Crystal	Space group	System	Functional	Remark	Result
zinc selenide (ZnSe)	-	Ta_i migration, charge state +2, unpaired electrons: 3	HSE06	If the spin changes on the way, to 1 unpaired electrons, the barrier in r2SCAN could be as low as 1.30 eV	migration barrier for 3D percolation 1.85 eV
diamond-cubic carbon	-	Ar_i migration, charge state 0	CCSD(T) embedded in RPA+	At the highest saddle the closed shell isn't the lowest electronic state; r2SCAN's value in the smaller cell, where this and the later corrections are taken, differs from the larger cell's by 0.23 eV	migration energy E_m for 3D transport 2.74 eV
α-quartz germania	-	v_O-mediated N_O diffusion, charge state +1	RPA+ on HSE06's orbitals	r2SCAN's barrier changed by -0.34 eV from the smaller supercell to the larger, so it may not be converged in the cell's size; In r2SCAN a form with the empty site further from the guest, or the host further rearranged, lies up to 1.4 eV below the lowest compact form; The r2SCAN search in 243 sites also met a path whose top is at only about 2.0 eV; this method missed its lab check	migration energy E_m for 3D transport 2.91 eV
θ-aluminum oxide	C2/m	interstitial vanadium diffusion, charge state +2, unpaired electrons: 3	HSE06	r2SCAN's barrier changed by +0.36 eV from the smaller supercell to the larger, so it may not be converged in the cell's size; By the program's test, r2SCAN's top is a crossing of two electronic states, and not a smooth saddle	energy barrier for migration along [0 1 0] 0.84 eV
gallium phosphide (GaP)	-	Mg_i migration, charge state +2	RPA+ on r²SCAN's orbitals	-	migration energy E_m for 3D transport 1.05 eV
cubic neon (Ne)	Fm-3m	neon vacancy hopping, path: the easiest	HSE06 on a learned potential's paths	-	migration barrier E_m 0.06 eV
β-gallium(III) oxide	-	N_i migration, charge state +3	HSE06	this method missed its lab check	migration energy barrier in the [0 1 0] direction 0.65 eV
YF3	Pnma	K migration by the interstitial mechanism, orthorhombic, charge +1	r²SCAN	-	energy barrier for migration along [0 1 0] 0.54 eV; E_m (3D, upper bound) 1.40 eV
cadmium telluride (CdTe)	-	Li_i migration, charge state +1	RPA+ on r²SCAN's orbitals	this method missed its lab check	migration energy E_m for 3D transport 0.32 eV
orthorhombic indium vanadate	-	indium vacancy hopping, ion charge: 3, path: the easiest	HSE06 on a learned potential's paths	-	migration barrier E_m 1.90 eV
polar orthorhombic hafnia	Pca21	Na_i migration, charge state +1	r²SCAN	2 of the search's elastic bands or relaxations gave no result, which could hide a lower path	energy barrier for migration along [0 0 1] 2.10 eV; upper-bound migration energy E_m parallel to the (0 1 0) plane 2.45 eV
magnesium oxide (MgO)	-	Ge_i migration, charge state 0	r²SCAN	-	(1 1 1) in-plane migration barrier 0.36 eV; E_m (3D, upper bound) 0.57 eV
4H-silicon carbide	-	Al_i migration, charge state +3	RPA+ on r²SCAN's orbitals	this method missed its lab check	activation energy for migration in the (0 0 1) plane 2.50 eV
zinc-blende boron arsenide	-	interstitial vanadium diffusion, charge state +1, unpaired electrons: 2	RPA+ on HSE06's orbitals	this method missed its lab check	migration energy E_m for 3D transport 2.59 eV
monoclinic zirconium dioxide	-	v_Zr-mediated Y_Zr diffusion, charge state -5	r²SCAN	The guest and the vacancy have formal charges of one sign, so they may repel, and be kept together only by the definition; this method missed its lab check	migration energy barrier in the [0 0 1] direction 2.37 eV
C49 TiSi2	Cmcm	Si migration by the interstitial mechanism, path: the easiest	r²SCAN on a learned potential's paths	-	migration barrier E_m 0.75 eV